Calculated properties

We ran AMSET without the carriers' screening of phonons (r2SCAN's bands fitted to HSE06's, with spin-orbit coupling) on CdZnAs4 (cadmium zinc arsenide) (space group F222) (temperature: 900, bands: hse06, carriers: holes, doping: 19) and found that its Seebeck coefficient with 10¹⁹ holes per cm³ at 900 K by AMSET is 504 μV/K, its peak power factor with holes at 900 K by AMSET is 38.2 μW/(cm K²), its peak power factor with holes at 900 K by AMSET along the best axis is 46.7 μW/(cm K²), its ratio of the best axis's peak power factor with holes at 900 K by AMSET to the worst axis's at that doping is 1.6 and its peak figure of merit with holes at 900 K for an assumed lattice is 1.68.
We ran AMSET without the carriers' screening of phonons (r2SCAN's bands fitted to HSE06's, with spin-orbit coupling) on CrZr6I12 (chromium zirconium iodide) (space group R-3) (temperature: 900, bands: hse06, carriers: holes, doping: 19) and found that its Seebeck coefficient with 10¹⁹ holes per cm³ at 900 K by AMSET is 582 μV/K, its peak power factor with holes at 900 K by AMSET is 0.2 μW/(cm K²), its peak power factor with holes at 900 K by AMSET along the best axis is 0.2 μW/(cm K²), its ratio of the best axis's peak power factor with holes at 900 K by AMSET to the worst axis's at that doping is 1.1 and its peak figure of merit with holes at 900 K for an assumed lattice is 0.02.
When beryllium arsenide (Be3As2) (space group Ia-3) (temperature: 900, bands: hse06, carriers: holes, doping: 19) is calculated with AMSET without the carriers' screening of phonons (r2SCAN's bands fitted to HSE06's, with spin-orbit coupling), the Seebeck coefficient with 10¹⁹ holes per cm³ at 900 K by AMSET is 386 μV/K, the peak power factor with holes at 900 K by AMSET is 31.5 μW/(cm K²), the peak power factor with holes at 900 K by AMSET along the best axis is 31.5 μW/(cm K²), the ratio of the best axis's peak power factor with holes at 900 K by AMSET to the worst axis's at that doping is 1.0 and the peak figure of merit with holes at 900 K for an assumed lattice is 1.14.
When orthorhombic zinc monoarsenide (temperature: 900, bands: hse06, carriers: holes, doping: 19) is calculated with AMSET without the carriers' screening of phonons (r2SCAN's bands fitted to HSE06's, with spin-orbit coupling), the Seebeck coefficient with 10¹⁹ holes per cm³ at 900 K by AMSET is 371 μV/K, the peak power factor with holes at 900 K by AMSET is 32.0 μW/(cm K²), the peak power factor with holes at 900 K by AMSET along the best axis is 39.0 μW/(cm K²), the ratio of the best axis's peak power factor with holes at 900 K by AMSET to the worst axis's at that doping is 1.6 and the peak figure of merit with holes at 900 K for an assumed lattice is 1.39.